Simulation summary

gaseous La(NHMe)3⁺, doublet, rearranged, cation of: tris(methylamido)lanthanum | ωB97X-D3(BJ) | energy of zero-point vibrations 4.300 eV